DD-r²SCANH run on Ag6Mo2O7F3Cl [#156], H_O (site 2 of 3), 1 out of 14 finished: calculated energy gap between occupied and unoccupied states = 3.018 eV, total magnetic moment per cell = 1 Bohr magnetons, max. atomic spin moment ms = 0.491 Bohr magnetons
DFT-PBEsol run on chalcopyrite magnesium silicon phosphide, Re_Si, 1 out of 8 finished: total magnetic moment per cell = 0.920 Bohr magnetons, max. atomic spin moment ms = 0.471 Bohr magnetons
DFT-PBEsol run on FeCo4Ga3 [#123], Ni_Fe, 1 out of 4 (remark: doubtful) finished: total magnetic moment per cell = 17.84 Bohr magnetons
DFT-r2SCAN run on Hg2ZnSe3 [P3m1], neutral Hg vacancy (site 1 of 2), 24-atom cell finished: average nearest-neighbor outward relaxation at the defect site = -0.229 Å, greatest distance moved by any host atom = 0.268 Å
DFT-HSE06 run on CaAgF3 [#161], (11-20)-oriented surface, 8.9 Å thin film finished: calculated band gap Eg = 4.21 eV
DFT-PBEsol run on Mn2PtAl3 [#123] finished: a-axis lattice constant = 2.985 Å, c-axis lattice parameter = 8.654 Å, ρ = 8.312 g/cc, average nearest-neighbor distance = 2.536 Å, mean interatomic distance between manganese and its 14 nearest neighbouring atoms = 2.697 Å
SCAN+rVV10 run on Zr2TiPd2Ni2As4 [#1], Ni_i^{0}, vs. pure elements, 33 atoms/cell (remark: doubtful: it includes the strain energy of another functional's geometry) finished: formation enthalpy = 0.14 eV
DFT (LDA) run on Na5H4F [C2/m], (110) surface, 9.5 Å film finished: IP = 4.29 eV
r²SCAN+SOC run on CZTS (Cu2ZnSnS4) [#82], Hf_Zn, 1 out of 5 finished: ΔE_sub = 0.04 eV
rMS-RPBEl run on Ca3Mg4 [#176], (0001)-oriented surface, 10.9 Å thin film (remark: doubtful) finished: density of states N(E) averaged over approximately EF ± 0.2 eV = 0.846 states/eV per atom
MVS run on Sr2OPo [#129], V_O^{0}, 32 atoms per supercell (remark: doubtful) finished: total magnetic moment per cell = 0.191 Bohr magnetons, max. atomic spin moment ms = 0.007 Bohr magnetons
rSCAN run on cobalt disulfide (CoS2) [#205], V_Co^{0}, 24-atom supercell, Co-rich conditions (remark: doubtful: it includes the strain energy of another functional's geometry) finished: formation enthalpy = 1.60 eV
MS-B86bl run on RuNbO4 [#166], Nb_Ru^{0}, vs. pure elements, 24 atoms/cell (remark: doubtful: it includes the strain energy of another functional's geometry) finished: formation enthalpy = -4.49 eV
PET-OMat-S (machine-learned potential) run on Sr2Cu4SnGe3 [#115], V_Cu^{0} (site 2 of 3), vs. pure elements, 30 atoms/cell finished: formation enthalpy = 0.86 eV
PET-OMat-S+D3(BJ) (machine-learned potential) run on CdZn3Te4 [P-4m2], neutral Zn-on-Cd antisite, 32-atom cell, from the pure elements finished: formation enthalpy = -0.08 eV
DFT-HSE06 run on Hg2Zn3Te5 [#8] finished: calculated lowest direct band-gap energy E_dir = 1.092 eV
DFT (LDA) run on Au2SnBi, (001) film, ~8 Å thick ({10-10} of the parent hexagonal lattice), outermost Bi replaced by Sb finished: work function = 4.97 eV
r²SCAN+D3(BJ)-ATM run on MgScAg2F7 [#44], Cl_F (site 1 of 6), 1 out of 28 finished: ΔE_sub = 1.99 eV
r²SCAN+SOC run on MgTaNi2 [P4/mmm], Ti substituting for Ta, 1 in 8 (remark: doubtful: it includes the strain energy of another functional's geometry) finished: ΔE_sub = -0.57 eV
AM05 run on KCr3S5 [#12], V_Cr^{0} (site 4 of 4), vs. pure elements, 36 atoms/cell (remark: not the ground state; doubtful: it includes the strain energy of another functional's geometry) finished: formation enthalpy = 2.61 eV
DFT-HSE06 run on FrTl2F7 [#65], V_Tl^{0}, 30 atoms per supercell finished: calculated widest band gap in the vicinity of the Fermi level = 1.711 eV, calculated energy gap between occupied and unoccupied states = 1.570 eV, total magnetic moment per cell = 3 Bohr magnetons, max. atomic spin moment ms = 0.834 Bohr magnetons
DFT-r2SCAN run on Mg4RhPd2Au [R-3m] finished: density of states N(E) averaged over approximately EF ± 0.2 eV = 0.396 states/eV per atom
SCAN+rVV10 run on CsAsH2 [#8], (010)-oriented surface, 5.9 Å thin film finished: IP = 3.49 eV
PBEsol+D3 run on Sn2GeSi3N8 [C2/m], Sb substituting for Si (6-fold site), 1 in 6 (remark: doubtful: it includes the strain energy of another functional's geometry) finished: ΔE_sub = 4.44 eV
EAM (force field) run on W5Ag3 [Immm], (100) surface, 6.7 Å film (remark: doubtful: the cells may differ in a second way, such as a distortion that only some of them made, so their differences needn't come from the stated change) finished: E_surf = 1.84 J/m²
DFT (LDA) run on AuIn8 [#139], (101)-oriented surface, 8.2 Å thin film finished: calculated band gap Eg = 0.00 eV
PET-OMat-S (machine-learned potential) run on Ni2B [Pnma], (001) surface, 6.2 Å film finished: E_surf = 2.23 J/m²
PET-MAD-S 1.6+D3(BJ) (machine-learned potential) run on NaBaHgBi [#216] finished: lowest zone-centre optic mode frequency (negative when imaginary) = 43.35 1/cm
DFT-PBEsol run on LaY5Bi6 [#12], Te_Bi (site 2 of 2), 1 out of 18 finished: ΔE_sub = -1.13 eV
MACE-MPA-0+D3(BJ) (machine-learned potential) run on BaMgS2 [#62] finished: V/N = 25.8 Å^3/atom
PET-OMat-S (machine-learned potential) run on Li3SrTa4O12 [#204], Au_Li, 1 out of 6 finished: ΔE_sub = 5.02 eV
MS2 run on Pb3Si3C4Ge2 [#8] finished: density of states N(E) averaged over approximately EF ± 0.4 eV = 0.241 states/eV per atom